DFT results

[r2SCAN with HSE06 band edges] diamond(111)/Ru₂B₃ interface (remark: this method failed its lab check): n-SBH = 4.54 eV, p-SBH = 0.75 eV
[r2SCAN+rVV10 with HSE06 band edges] trinickel phosphide (110)/ZrCoBi(110) (remark: this method failed a lab check: a barrier's change between two metals on one substrate): n-SBH = 0.60 eV, p-SBH = 0.69 eV
[r²SCAN] selenium replacing silicon at the interface between TiN(001) and Si(001), 1.35×10¹⁴ per cm² (remark: a lone dopant may differ; an idealized interface; this method failed its lab check): n-type SBH = 0.58 eV, hole barrier height = 0.20 eV
[r2SCAN with HSE06 band edges] Ga₂AsP(110)/thallium interface (remark: this method failed a lab check: a barrier's change between two contacts on one III–V crystal; this method failed a lab check: a barrier's change between two nitrides or other such compounds on Si or Ge): n-SBH = 1.17 eV, p-SBH = 0.64 eV
[r2SCAN+rVV10 with HSE06 band edges] LuIr₂(111)/titanium trisulfide (10-1) (remark: this method failed a lab check: a barrier's change between two metals on one substrate): n-SBH = 0.36 eV, p-SBH = 0.73 eV
[r2SCAN with hybrid band edges] gallium nitride covered by amorphous Lu₂Zr₂O₇ (remark: a learned potential made the glass; this method failed a lab check: barrier for electrons): barrier height for electrons going from the semiconductor to the insulator = 1.554 eV
[r2SCAN+rVV10 with HSE06 band edges] Nb₂CS₂–MoSSe monolayer (Se side down) interface (remark: this method failed a lab check: a barrier's change between two contacts, against spectra): n-SBH = 1.723 eV, p-SBH = 0.224 eV
[r2SCAN+rVV10 with HSE06 band edges] titanium aluminide (101)/In₄Sn₃O₁₂(001) (remark: this method failed a lab check: a barrier's change between two metals on one substrate): n-SBH = -0.59 eV, p-SBH = 3.37 eV
[r2SCAN+rVV10 with HSE06 band edges] monolayer MoSe2 on Nb2CS2 (remark: this method failed a lab check: a barrier's change between two contacts, against spectra): n-SBH = 1.659 eV, p-SBH = 0.147 eV
[r2SCAN+rVV10 with HSE06 band edges] Fe₃Al₂Si₄(010)/arsenic trisulfide (010) (remark: this method failed a lab check: a barrier's change between two metals on one substrate): n-SBH = 0.77 eV, p-SBH = 1.94 eV
[r2SCAN with HSE06 band edges] cadmium sulfide (0001)/Au₅Sn interface (remark: this method failed its lab check): n-SBH = 0.60 eV, p-SBH = 1.57 eV
[HSE06] Cl_i at the TiSi(111)/Si(001) interface, 1.12×10¹⁴ per cm² (remark: another sort of site lies lower; a lone dopant may differ; an idealized interface; the same calculation in r2SCAN failed its lab check): n-type SBH = 0.50 eV, hole barrier height = 0.65 eV
[r2SCAN with HSE06 band edges] germanium(110)/Mo₈P₅ interface (remark: this method failed its lab check): n-SBH = 0.54 eV, p-SBH = 0.11 eV
[r2SCAN with HSE06 band edges] silicon(110)/pentatitanium trisilicide interface, with Ba segregation (remark: this method failed its lab check): n-SBH = 0.17 eV, p-SBH = 0.94 eV
[r2SCAN with hybrid band edges] amorphous Tm0.9Ta0.1O1.6 on GaN (remark: a learned potential made the glass; this method failed a lab check: barrier for electrons; 4f levels left out): barrier height for electrons going from the semiconductor to the insulator = 1.487 eV
[r2SCAN+rVV10 with HSE06 band edges] Fm-3m TbTe(100) on P4mm PbTiO3(210) (remark: this method failed a lab check: a barrier's change between two metals on one substrate; 4f levels left out): n-SBH = 0.14 eV, p-SBH = 2.71 eV
[r2SCAN with HSE06 band edges] zinc oxide (0001)/vanadium monoboride interface (remark: this method failed its lab check): n-SBH = -0.34 eV, p-SBH = 2.84 eV
[r2SCAN+rVV10 with HSE06 band edges] zirconium digermanide (001)/iron diphosphide (001) (remark: this method failed a lab check: a barrier's change between two metals on one substrate): n-SBH = 0.81 eV, p-SBH = 0.81 eV
[r2SCAN+rVV10 with HSE06 band edges] Pnma NiGe(101) on Pnma SnSe(100) (remark: this method failed a lab check: a barrier's change between two metals on one substrate): n-SBH = 0.30 eV, p-SBH = 0.68 eV
[r2SCAN+rVV10 with HSE06 band edges] Cmcm CaAg(001) on I-42d CuInSe2(110) (remark: this method failed a lab check: a barrier's change between two metals on one substrate): n-SBH = -0.17 eV, p-SBH = 0.92 eV
[r²SCAN] substitutional P on the Ge site at the NiGe(212)/Ge(001) interface, 1.55×10¹⁴ per cm² (remark: the Fermi level reaches a band edge; an idealized interface; this method failed its lab check): n-type SBH = 0.34 eV, hole barrier height = 0.02 eV
[r2SCAN+rVV10 with HSE06 band edges] aluminum(111)–lead tungstate (101) interface: n-SBH = 1.50 eV
[r2SCAN with HSE06 band edges] gallium nitride (000-1)/Zr₂Cu interface (remark: this method failed its lab check): n-SBH = 0.32 eV, p-SBH = 2.83 eV
[r2SCAN with hybrid band edges] gallium nitride covered by amorphous lanthanum disilicate (remark: a learned potential made the glass; this method failed a lab check: barrier for electrons): barrier height for electrons going from the semiconductor to the insulator = 2.631 eV
[r2SCAN with HSE06 band edges] boron arsenide (110)/YCu₂ interface (remark: this method failed its lab check): n-SBH = 1.53 eV, p-SBH = 0.23 eV
[r2SCAN+rVV10 with HSE06 band edges] monolayer PtSe2 on ZrSiS (remark: this method failed a lab check: a barrier's change between two contacts, against spectra): n-SBH = 0.827 eV, p-SBH = 0.914 eV
[r2SCAN with HSE06 band edges] ScPd on InP(001) (remark: this method failed its lab check): n-SBH = 0.05 eV, p-SBH = 1.28 eV
[r2SCAN+rVV10 with HSE06 band edges] nickel monoaluminide (110)/cuprous oxide (110) (remark: this method failed a lab check: a barrier's change between two metals on one substrate): n-SBH = 0.82 eV, p-SBH = 1.13 eV
[r2SCAN+rVV10 with HSE06 band edges] Fddd TiSi2(111) on Pm-3m PbTiO3(100) (remark: this method failed a lab check: a barrier's change between two metals on one substrate): n-SBH = 0.23 eV, p-SBH = 2.47 eV
[r2SCAN with HSE06 band edges] aluminum phosphide (001)/PdCoO₂ interface (remark: this method failed a lab check: a barrier's change between two contacts on one III–V crystal; this method failed a lab check: a barrier's change between two nitrides or other such compounds on Si or Ge): n-SBH = 1.39 eV, p-SBH = 0.87 eV
[r2SCAN with HSE06 band edges] boron phosphide (001)/samarium interface (remark: this method failed a lab check: a barrier's change between two contacts on one III–V crystal; this method failed a lab check: a barrier's change between two nitrides or other such compounds on Si or Ge; 4f levels left out): n-SBH = 0.88 eV, p-SBH = 1.07 eV
[r2SCAN with HSE06 band edges] germanium(001)/tantalum monoboride interface (remark: this method failed its lab check): n-SBH = 0.71 eV, p-SBH = -0.06 eV